Computed values

r2SCAN+rVV10 run on monoclinic C8H12ClN3O3S (space group No. 4) finished: average atomic basin volume of carbon from Bader analysis = 7.5 Å³, average atomic basin volume of hydrogen from Bader analysis = 4.8 Å³, average atomic basin volume of oxygen from Bader analysis = 15.4 Å³, average atomic basin volume of nitrogen from Bader analysis = 12.9 Å³, average atomic basin volume of sulfur from Bader analysis = 25.6 Å³, average atomic basin volume of chlorine from Bader analysis = 34.6 Å³
DFT-r2SCAN run on tetragonal In3 Nb1 Rh4 (space group No. 139) finished: average atomic basin volume of niobium from Bader analysis = 13.0 Å³, average atomic basin volume of rhodium from Bader analysis = 18.0 Å³, average atomic basin volume of indium from Bader analysis = 15.3 Å³